DFT results

transition-state theory on r²SCAN+rVV10 predicts that a lone nickel adatom on otherwise adsorbate-free β-Si$_3$N$_4$(0001) (remark: this method missed its lab check on barriers; functionals disagree on its spin; the surface is metastable, as it has a lower form) has a rate per path of hopping in the easiest direction (25 °C) of 5.1e-11 s⁻¹, a rate per path of hopping in the easiest direction (100 °C) of 2.1e-06 s⁻¹, a rate per path of hopping in the easiest direction (250 °C) of 0.39 s⁻¹ and a rate per path of hopping in the easiest direction (400 °C) of 330 s⁻¹. transition-state theory on PBEsol with r²SCAN+rVV10's prefactor gives a single Al adatom on Au(111) under 3% of biaxial compression (remark: not checked against measurements) a rate per path of hopping in the easiest direction (25 °C) of 5.2e+10 s⁻¹ and a rate per path of hopping in the easiest direction (100 °C) of 1.2e+11 s⁻¹. transition-state theory on RPBE with r²SCAN+rVV10's prefactor predicts that a lone Ag adatom on W-terminated WC(0001) with nothing else adsorbed (remark: the same calculation in r2SCAN+rVV10 missed its lab check on barriers; only a scale, as the barrier is under 3 kT) has a rate per path of hopping in the easiest direction (250 °C) of 1.2e+11 s⁻¹ and a rate per path of hopping in the easiest direction (400 °C) of 2.1e+11 s⁻¹. transition-state theory on r²SCAN+rVV10 predicts that a single adsorbed W atom on W(110) surface-alloyed with Mo to 25% of the top layer (remark: not checked against measurements; the added element's arrangement is assumed) has a rate per path of hopping in the easiest direction (25 °C) of 0.00014 s⁻¹, a rate per path of hopping in the easiest direction (100 °C) of 0.23 s⁻¹, a rate per path of hopping in the easiest direction (250 °C) of 1100 s⁻¹ and a rate per path of hopping in the easiest direction (400 °C) of 130000 s⁻¹. transition-state theory on HSE06//r²SCAN+rVV10 predicts that a single Sb adatom on monolayer 1T-ZrS2 (remark: the same calculation in r2SCAN+rVV10 missed its lab check on barriers; the program warned about an electronic state; may depend on the cell and k-mesh; the prefactor is assumed, and may be tenfold off) has a rate per path of hopping in the easiest direction (25 °C) of 920000 s⁻¹, a rate per path of hopping in the easiest direction (100 °C) of 2.7e+07 s⁻¹, a rate per path of hopping in the easiest direction (250 °C) of 1.4e+09 s⁻¹ and a rate per path of hopping in the easiest direction (400 °C) of 1.3e+10 s⁻¹. transition-state theory on r²SCAN+rVV10 with RPBE's prefactor predicts that a single Au adatom on 3% biaxially tensile-strained Co(0001) (remark: not checked against measurements; only a scale, as the barrier is under 3 kT) has a rate per path of hopping in the easiest direction (250 °C) of 8e+10 s⁻¹ and a rate per path of hopping in the easiest direction (400 °C) of 1.4e+11 s⁻¹. transition-state theory on r²SCAN+rVV10 predicts that a single W adatom on Ir(111) under 3% of biaxial tension (remark: not checked against measurements; the program warned about an electronic state) has a rate per path of hopping in the easiest direction (25 °C) of 4.6 s⁻¹, a rate per path of hopping in the easiest direction (100 °C) of 1100 s⁻¹, a rate per path of hopping in the easiest direction (250 °C) of 550000 s⁻¹ and a rate per path of hopping in the easiest direction (400 °C) of 1.7e+07 s⁻¹. transition-state theory on PBEsol with r²SCAN+rVV10's prefactor gives Zr_1 on Pt(111) (remark: the same calculation in r2SCAN+rVV10 missed its lab check on barriers) a rate per path of hopping in the easiest direction (25 °C) of 8.6e+08 s⁻¹, a rate per path of hopping in the easiest direction (100 °C) of 4.4e+09 s⁻¹, a rate per path of hopping in the easiest direction (250 °C) of 2.8e+10 s⁻¹ and a rate per path of hopping in the easiest direction (400 °C) of 7.9e+10 s⁻¹.